When Cr4 La3 O12 [No. 47] is calculated with DFT-PBE, the heat of formation is -2.55 eV per atom.
We ran DFT-r2SCAN on LiLuSn [F-43m] and found that its heat of formation is -0.44 eV per atom.
When Cl2 Pt1 S2 Tl4 [No. 55] is calculated with DFT-r2SCAN, the heat of formation is -0.76 eV per atom.
We ran DFT-PBE on Au1 Cr2 Pt1 [No. 123] and found that its heat of formation is -0.12 eV per atom.